Simulation summary

| Crystal | Space group | Case | Method | Remark | Result |
|---|---|---|---|---|---|
| gallia | #12 | isostructural with β-Ga2O3, a > c > b, 104° between a and c, shear plane (100), shear direction [010], remaining stresses relaxed | HSE06 on r²SCAN geometries | past the first instability in r2SCAN; on a coarse k-mesh that may miss the band edges | band gap (at r2SCAN's highest stress) 3.68 eV |
| gas-phase reaction CoCl2(tmeda) + SiH4 → CoHCl(tmeda) + SiH3Cl | - | tmeda: tetramethylethylenediamine | transition-state theory on r²SCAN-D4//PBE0-D3(BJ) | not checked against measurements; oxidative addition wasn't searched | log10 of the rate per molecule in s⁻¹ under 100 Pa of the co-reactant (200 °C) -8.7; log10 of the rate per molecule in s⁻¹ under 100 Pa of the co-reactant (300 °C) -6.9; log10 of the rate per molecule in s⁻¹ under 100 Pa of the co-reactant (400 °C) -5.5 |
| WOCl3* → WCl3* + O* on W(110) | - | - | rev-vdW-DF2 | this method puts whole depositions too far uphill | reaction energy (each species adsorbed separately) -0.39 eV |
| pristine molybdenum (110) substrate | - | N atom (bonded to 2 C and Si, and to Mo of the surface) of intact adsorbed SiMe3(NEt2), coverage 0.89 × 10¹⁴ cm⁻² | r²SCAN ΔSCF on r²SCAN+rVV10 geometries | not checked against measurements | core-level N 1s binding-energy shift (relative to N bonded to 2 C and Si in gaseous SiMe3(NEt2), after adding the adsorbate-free surface's work function) 0.60 eV; initial-state part of the N 1s shift (relative to N bonded to 2 C and Si in gaseous SiMe3(NEt2), after adding the adsorbate-free surface's work function) 2.93 eV; final-state (screening) part of the N 1s shift (relative to N bonded to 2 C and Si in gaseous SiMe3(NEt2), after adding the adsorbate-free surface's work function) -2.33 eV |
| an O vacancy near the interface of amorphous ZrO2 on amorphous SiO2 | - | 1.2 Å into the amorphous ZrO2 from interface 1, total charge +1, reaction: H in the O vacancy → the vacancy + H on a nearby anion | HISS | one path at one site in one model; an end point may not be fully relaxed; more than one step, with one saddle converged; not checked against measurements | forward barrier 2.84 eV |
| Cl_O in amorphous In-Ga oxide (In:Ga = 1:1) | - | site-averaged value | HSE06 | a learned potential made the glass; not checked against measurements; some of its traps are shallow in r2SCAN, and may ionise in a larger cell | transition level below conduction band (+1/-1) -0.76 eV |
| Ta(CH3)3Cl2 adsorbed on Si-terminated TaSi2(10-12) | - | - | detailed balance with unit sticking on rev-vdW-DF2 | this method missed its lab check on binding energies | log10 of the desorption rate constant in s⁻¹ (200 °C) 9.2; log10 of the desorption rate constant in s⁻¹ (300 °C) 11.3; log10 of the desorption rate constant in s⁻¹ (400 °C) 12.8 |
| HF-mediated Hf–O bond scission in the HfO2 model cluster Hf(OH)3-OHf(OH)3 in water | - | extra explicit waters: 3, etchant: 1 M, path: new group binds to the metal first | PBE0-D3(BJ)/SMD//B3LYP-D4 | this method missed its lab check; includes the metal's uptake of water; the metal may hold too few waters; forms with a further bridge, which can be much lower, were left out | Gibbs energy of the reactant complex relative to the separated reactants (25 °C) -66.4 kJ/mol; Gibbs energy of the first transition state relative to the separated reactants (Hf-F forms, 25 °C) -45.0 kJ/mol; Gibbs energy of the intermediate relative to the separated reactants (with the bond whole and a new group other than water on the metal, 25 °C) -119.4 kJ/mol; Gibbs energy of the second transition state relative to the separated reactants (Hf-O breaks and H transfer, 25 °C) -69.8 kJ/mol; Gibbs energy of the product complex relative to the separated reactants (25 °C) -86.8 kJ/mol |
| gas-phase reaction SnMe3Et → SnMe2Et + Me | - | - | a collision-limit estimate on r²SCAN-D4//PBE0-D3(BJ) | not checked against measurements | log10 of an upper bound on the high-pressure rate constant in s⁻¹ (200 °C) -10.9; log10 of an upper bound on the high-pressure rate constant in s⁻¹ (300 °C) -5.8; log10 of an upper bound on the high-pressure rate constant in s⁻¹ (400 °C) -2.2 |
| gas-phase dissociative electron attachment e⁻ + SnMe2(OH) → SnMe2⁻ + OH | - | - | B2GP-PLYP-D3(BJ)//ωB97X-D3(BJ) | not checked against measurements | thermochemical threshold energy at 0 K 2.08 eV |
| polar orthorhombic Hf0.5Zr0.5O2 (space group Pca2_1) with 6.25% of the cations replaced by Y and 6.25% by Ta | - | stress-free, one SQS (Hf14Zr14Y2Ta2O64), homogeneous switching, polar layers become spacers and spacers become polar | r2SCAN | not checked against measurements; another path to the same state is lower | switching barrier 58.2 meV per formula unit |
| pristine copper (111) substrate | - | N atom (in C4H13AlN; bonded to 3 C and Al) of reacted AlH3(NEtMe2) (split into C4H13AlN (on Cu) and H (on Cu)), coverage 1.14 × 10¹⁴ cm⁻² | r²SCAN on r²SCAN+rVV10 geometries | other products may be lower | Bader charge of N (ground state) -1.27 e |
| methylated amorphous SiO2 (a model of SiOCH), with 2.8 Si-CH3 and 1.4 OH per nm² | - | MoO2Cl2 adsorbed on a full inhibitor layer of butylphosphonic acid (bound by BuPO3H2 + OH* → PC4H10O3* + H2O; 0.7 per nm²), 1.45 nm² cell | r²SCAN+rVV10 | one patch of a glass that a learned potential made; the slab may have a lower form | shortest distance from the molecule's Cl to an inhibitor's H 2.15 Å; shortest distance from the molecule's Mo to an inhibitor's O 2.13 Å; height of the precursor's Mo above the undisturbed layer's top heavy atom 1.0 Å; net Bader charge of the adsorbed molecule -0.12 e |
| amorphous In-Ga oxide (In:Ga = 2:1) | - | O atom (bonded to 4 In at 2.08 to 2.28 Å), defect-free, quenched sample 1 | r²SCAN with semicore states | such values missed their lab check; a learned potential made the glass | quadrupole coupling C_Q of ¹⁷O -2.36 MHz |
| trinickel silicide | #221 | boron interstitial defect, in equilibrium with B2H6 and H2 at 1 bar each, compound phases excluded | PBEsol on rescaled r²SCAN geometries | not checked against measurements | log10 of the solubility in B atoms per host atom (100 °C) -4.9 |
| amorphous Si3N4 with surface densities of 4.3 NH2 and 4.3 NH per nm² | - | reaction [C6H4N3]* + MoCl5 → Cl* + [C6H4N3]MoCl4 at a full inhibitor layer of benzotriazole (bound by benzotriazole + NH2* → C6H4N3* + NH3; 3.4 per nm²), 1.16 nm² supercell, gas pressure 10 Pa | transition-state theory on r²SCAN+rVV10 | not checked against measurements; from a constrained structure, not a true saddle; its edge-sharing tetrahedra may be unusually reactive; one patch of a glass that a learned potential made; the slab has a lower form; with estimated vibrations | log10 of the net rate per site in s⁻¹, ignoring competing reactions (250 °C) -7.7; log10 of the net rate per site in s⁻¹, ignoring competing reactions (400 °C) -6.5; log10 of the net rate per site in s⁻¹, ignoring competing reactions (550 °C) -5.6 |
| wurtzite CoO(0001) with 5.7 bridging OH per nm² (a model of cobalt's native oxide) | - | reaction O-H* + HfCl4 → O-HfCl3* + HCl, 1.40 nm² cell, gas at 10 Pa | transition-state theory on r²SCAN+rVV10 | this method missed its lab check on sticking probabilities; includes a rearrangement of the surface; other bonds change too; the products lie above the transition state; the saddle covers only an earlier part of the step; the saddle covers only part of the step; with estimated vibrations | log10 of the net rate per site in s⁻¹, ignoring competing reactions (150 °C) 2.8; log10 of the net rate per site in s⁻¹, ignoring competing reactions (250 °C) 4.1; log10 of the net rate per site in s⁻¹, ignoring competing reactions (350 °C) 4.1; log10 of the net rate per site in s⁻¹, ignoring competing reactions (450 °C) 4.0 |
| Ge-doped t-ZrO2 (P42/nmc, 6.25% Ge on cation sites) | - | Zr30Ge2O64 SQS supercell, one configuration, matched to the polar phase's (001) plane at -3% biaxial strain, own lowest-energy orientation | r²SCAN+rVV10 | - | volume per cation site 33.08 Å³; mean in-plane stress (positive if tensile) -6.6 GPa |
| anatase cell of 12 TiO2 units in which lead replaces 1 of the titanium atoms and 1 oxygen atom is missing | - | stress-free P1 structure, lowest-energy arrangement identified, parent anatase axes, a ≤ b | PBEsol on r²SCAN+rVV10 geometries | this method missed its lab check; the anatase cell is partly reconstructed | optical permittivity along a 6.27; optical permittivity along b 6.53; optical permittivity along c 5.88 |
| 3C-silicon carbide | #216 | silicon-site calcium, q = +1, 3 unpaired spins | HSE06 | from a small supercell, whose images affect the defect strongly | on-site force constant of Ca (softest direction) 11.4 eV/Å²; on-site force constant of Ca (intermediate direction) 11.5 eV/Å²; on-site force constant of Ca (stiffest direction) 11.5 eV/Å² |
| the gas-phase ion-pair formation e⁻ + BCl2(acac) → BCl(acac)⁺ + Cl⁻ + e⁻ | - | acac: acetylacetonato | PBE0-D3(BJ)//ωB97X-D3(BJ) | not checked against measurements | thermochemical threshold energy at 0 K 5.95 eV |
| gas-phase reaction CH3N(CH3)CH2CHCH2 → N(CH3)2 + CH2CHCH2 | - | - | ωB97M(2)//PBE0-D3(BJ) | not checked against measurements | reaction enthalpy at 298 K 277.0 kJ/mol |
| ScI* -> Sc* + I* on Al3Sc(111) terminated by both Al and Sc | - | - | optB88-vdW//rev-vdW-DF2 | this method puts whole depositions too far uphill | reaction energy (each species adsorbed separately) 0.87 eV |
| Si(111) with every top Si atom bearing a single F | - | etch step (*Si)3Si• + FNO(g) → (*Si)3SiF + NO(g) (the dangling bond taking F from FNO), cell area 1.15 nm² | rev-vdW-DF2//r²SCAN+rVV10 | not checked against measurements | reaction energy (from the separated reactants to the separated products) -2.52 eV; reaction energy (from the separated reactants to the adsorbed products, before desorption) -2.67 eV; desorption energy of the gaseous product 0.15 eV |
| hexagonal gallium(III) nitride | - | vacancy-silicon pair (v_{N}–Si_{Ga}), spin magnetic moments of 1 and 0 μB in charge states +3 and +2, respectively, metastable in charge state +3 | r2SCAN | one charge is never the lowest (negative U); the pair isn't bound at some charges; one charge would lose its carrier to a band; from an extrapolated curve; such barriers missed their lab check, and real ones can be far lower | classical capture barrier from the configuration-coordinate curves (electron capture at charge +3) 1.14 eV; Marcus capture barrier (electron capture at charge +3) 1.35 eV; Marcus capture barrier (hole capture at charge +2) 0.48 eV |
| trivalent germanium center (three Ge-Ge back bonds) plus added fluorine near the (001) Ge/HfO2 boundary | - | 0.6 Å deep in Ge, interface 2, bottom Ge(001)/HfO2 interface | HISS | one site in one model; shallow levels aren't counted; a lower structure may be missing; the passivant also bonds to other atoms | stable charge across the gap of Ge 0.00 e |
| gaseous GeH2Ph⁻ | - | singlet, anion of: dihydrido(phenyl)germanium | ωB97X-D3(BJ) | - | Hirshfeld charge on the Ge atom -0.26 e; Hirshfeld charge on each lone H on the central Ge -0.15 e; Hirshfeld charge on the phenyl ligand -0.43 e |
| gallium-doped Hf0.5Zr0.5O2, antipolar orthorhombic phase (Pbca), 6.25% of cation sites doped, 1.56% of oxygen sites vacant as compensation | - | Hf15Zr15Ga2O63 SQS supercell, one configuration, matched to the polar phase's (111) plane at -3% biaxial strain, own lowest-energy orientation | PBEsol | not checked against measurements | calculated band gap (counting any defect levels) 3.42 eV |
| diamond-cubic Ge | Fd-3m | Mn on Ge's site, net spin 4 μB at charge -1 and 5 μB at charge -2 | HSE06 | such values missed their lab check | emission width at 0 K (electron capture at charge -1) 0.06 eV; emission width at 0 K (hole capture at charge -2) 0.05 eV |
| IGZO | #10 | vacancy-tin pair (v_{Ga}–Sn_{In}), ordered-cation model, ground-state structure for each q | HSEsol | its two charges lie on unlike sites or axes; not checked against measurements | transition level above valence band (-1/-2) 1.25 eV; pressure coefficient of the transition level's height above the valence band (-1/-2) -2 meV/GPa; pressure coefficient of the transition level's depth below the conduction band (-1/-2) 25 meV/GPa |
| [Cu(C2H3O2)(H2O)]⁰(aq) | - | linear, singlet, ligand bound by 1 carboxyl O; ligand, in any protonation state: acetate | ωB97M-V/SMD//B3LYP-D4 with no outer waters | - | HOMO energy -9.162 eV; LUMO energy (may be a diffuse state) 0.576 eV; continuum solvation energy -104.8 kJ/mol; dipole moment 9.78 D |
| bare Pt(111) following hydrogen adsorption, 30.0 × 10¹⁴ cm⁻² H added | - | reaction H(g) → H(surface), cell area 0.80 nm² | RPBE//r²SCAN+rVV10 | r2SCAN+rVV10 missed its lab check; a rebuilt layer, which a real surface needn't reach; r2SCAN+rVV10's magnetism here may be an artefact | mean reaction energy (from zero up to this coverage) -2.39 eV |